First-principles data

- rhombohedral Ca2 La1 Nb1 O6 [R3], T/K = 600: r²SCAN lattice thermal conductivity within one 100 nm grain (a) 1.7 W/(m K), lattice thermal conductivity within one 100 nm grain (b) 1.7 W/(m K), lattice thermal conductivity within one 100 nm grain (c) 1.4 W/(m K)
- SrCaMgP2 [Cmc21]: r²SCAN and r²SCAN+rVV10 largest Pockels coefficient 2.10 pm/V, largest n3r 39.0 pm/V, largest n3r over the permittivity along the field 2.48 pm/V
- NdZn5 [P6/mmm]: r²SCAN plasma energy (a) 4.3 eV, plasma energy (c) 5.2 eV
- MgCdSe2 [P3m1]: r²SCAN Frohlich binding (hole) 43 meV, Frohlich binding (electron) 18 meV
- monoclinic Gd2 O7 Si2 [C2/m]: r²SCAN net magnetic moment 0.00 μB/atom
- sulvanite Cu3NbS4 [P-43m], p-type carriers: r²SCAN + spin-orbit coupling Seebeck coefficient at 600 K (doping 1e+18 per cm³) 695 μV/K, Seebeck coefficient at 600 K (doping 1e+19 per cm³) 497 μV/K, Seebeck coefficient at 600 K (doping 1e+20 per cm³) 304 μV/K, Seebeck coefficient at 600 K (doping 1e+21 per cm³) 134 μV/K
- V2OF4 [C2/c], at 600 K: r²SCAN+U median free path (heat carriers) 15 nm, median speed (heat carriers) 3.3 km/s, median lifetime (heat carriers) 3.7 ps
- double perovskite Ba2HoNbO6, p-type carriers: r²SCAN + spin-orbit coupling Seebeck coefficient at 300 K (doping 1e+18 per cm³) 750 μV/K, Seebeck coefficient at 300 K (doping 1e+19 per cm³) 552 μV/K, Seebeck coefficient at 300 K (doping 1e+20 per cm³) 355 μV/K, Seebeck coefficient at 300 K (doping 1e+21 per cm³) 168 μV/K
- MgSiAsP [I212121]: r²SCAN (remark: signs depend on the cell's orientation) piezoelectric strain coefficient (d14) -2.3 pC/N, piezoelectric strain coefficient (d25) -2.3 pC/N, piezoelectric strain coefficient (d36) -6.2 pC/N
- monoclinic Br1 C1 La1 N2 [P21/m]: r²SCAN rms displacement along one axis at 298 K (La) 0.081 Å, rms displacement along one axis at 298 K (C) 0.086 Å, rms displacement along one axis at 298 K (N) 0.096 Å, rms displacement along one axis at 298 K (Br) 0.097 Å
- hexagonal Ag3 Ni2 O4 [P63/mmc]: r²SCAN+U nearest neighbours (Ni–O) 1.97 Å, nearest neighbours (Ag–O) 2.05 Å
- monoclinic C12 Rh5 Y8 [C2/m]: PBEsol phonon-limited resistivity at 300 K 100.0 μΩ cm